When ZnPdIrCa2 (Imm2, orthorhombic) is calculated with r2SCAN meta-GGA, the unscreened plasma energy ħω_pl is 4.3 eV, the r.m.s. band velocity at the Fermi level is 0.64 ×10⁶ m/s, the density of states at the Fermi level for both spins is 0.36 per eV per atom, the λe-ph is 0.23, the electron-phonon coupling parameter for transport is 0.22 and the phonon energy ħω where cumulative λtr(ω) reaches λtr/2 is 12 meV.
We ran r²SCAN and r²SCAN+rVV10 on monoclinic SiAs (C2/m) and found that its highest LO frequency of the IR-active modes is 509 cm-1.